SnGe2SiO8 (Imm2); MACE-MPA-0 (machine-learned potential); G_VRH: 121.5 GPa; Young's modulus (Voigt–Reuss–Hill average): 305.9 GPa; VRH Poisson's ratio: 0.259; polycrystalline longitudinal sound velocity: 8.009 km/s; aggregate shear-wave velocity VS: 4.569 km/s; elastic Debye temperature θD: 702.0 K
Bi4Sb (I4/mmm); PET-OMAD-S (machine-learned potential); wavenumber of the lowest-lying optical phonon at the Brillouin zone centre (negative if imaginary): 35.44 cm⁻¹